First-principles data

We ran DFT (LDA) on BrI<sub>2</sub> (C2, No. 5) (remark: doubtful: it relaxed to a cell whose proportions differ from the given one's by over 8%) and found that its calculated smallest valence-to-conduction band gap at the same k-point is 1.380 eV.